DFT results

orthorhombic Ba4Zn3Al (space group #25) by r2SCAN => volumetric mass density 4.54 g/cm3, energy relative to the most stable decomposition products 12 meV atom⁻¹, cohesion energy 2.22 eV atom⁻¹, electronic density of states at the Fermi level N(EF) 0.67 per eV per atom
monoclinic Y2NiRuO6 (space group #14) by r2SCAN => volumetric mass density 6.41 g/cm3, energy relative to the most stable decomposition products 11 meV atom⁻¹, cohesion energy 6.17 eV atom⁻¹
orthorhombic Mg2ZnS3 (space group #36) by r2SCAN+rVV10 => volumetric mass density 2.71 g/cm3, energy relative to the most stable decomposition products 44 meV atom⁻¹, cohesion energy 3.84 eV atom⁻¹
orthorhombic AlTa2O6 (space group #65) by r2SCAN => volumetric mass density 8.35 g/cm3, energy relative to the most stable decomposition products 41 meV atom⁻¹, cohesion energy 7.12 eV atom⁻¹
RbPrCdTe3 (space group Cmcm) by r2SCAN+rVV10 => volumetric mass density 5.40 g/cm3, energy relative to the most stable decomposition products 0 meV atom⁻¹
cubic IrPS (space group #198) by r2SCAN => volumetric mass density 9.31 g/cm3, energy relative to the most stable decomposition products 14 meV atom⁻¹, cohesion energy 5.36 eV atom⁻¹ [experiment: IrPS (pyrite type): density = 9.4 g/cm³ (298 K, X-ray density)]
orthorhombic CuScS2 (space group #62) by r2SCAN => volumetric mass density 3.94 g/cm3, energy relative to the most stable decomposition products 12 meV atom⁻¹, cohesion energy 4.94 eV atom⁻¹
tetragonal ordered AgGa0.5Al0.5Se2 (space group #82) by r2SCAN+rVV10 => volumetric mass density 5.35 g/cm3, energy relative to the most stable decomposition products 1 meV atom⁻¹, cohesion energy 3.59 eV atom⁻¹
orthorhombic Cu2SiS3 (space group #44) by r2SCAN => volumetric mass density 3.98 g/cm3, energy relative to the most stable decomposition products 18 meV atom⁻¹ [experiment: Cu2SiS3 (hexagonal (wurtzite), P63mc): density = 3.81 g/cm³ (experimental, not X-ray)]
trigonal Mn2Fe3Al4 (space group #164) by r2SCAN => volumetric mass density 5.44 g/cm3, energy relative to the most stable decomposition products 49 meV atom⁻¹, cohesion energy 4.10 eV atom⁻¹, electronic density of states at the Fermi level N(EF) 0.50 per eV per atom
monoclinic MgIn (space group #6), spin-unpolarized by r2SCAN => volumetric mass density 5.07 g/cm3, cohesion energy 2.18 eV atom⁻¹, electronic density of states at the Fermi level N(EF) 0.373 per eV per atom
tetragonal ordered CuIn0.5Ga0.5S2 (space group #121) by r2SCAN => volumetric mass density 4.61 g/cm3, energy relative to the most stable decomposition products 3 meV atom⁻¹, cohesion energy 3.77 eV atom⁻¹
KBS2 (space group R-3c) by r2SCAN => volumetric mass density 1.90 g/cm3, energy relative to the most stable decomposition products -52 meV atom⁻¹, cohesion energy 4.25 eV atom⁻¹
CuMg3Hg12S16 (space group I-43m) by r2SCAN+rVV10 => volumetric mass density 6.52 g/cm3, energy relative to the most stable decomposition products 65 meV atom⁻¹, cohesion energy 2.57 eV atom⁻¹, electronic density of states at the Fermi level N(EF) 0.29 per eV per atom
SnSi2O6 (space group C2/c) by r2SCAN+rVV10 => volumetric mass density 4.17 g/cm3, energy relative to the most stable decomposition products 50 meV atom⁻¹, cohesion energy 5.96 eV atom⁻¹
rhombohedral AgScS2 (space group #160) by r2SCAN+rVV10 => volumetric mass density 4.38 g/cm3, energy relative to the most stable decomposition products 10 meV atom⁻¹, cohesion energy 4.81 eV atom⁻¹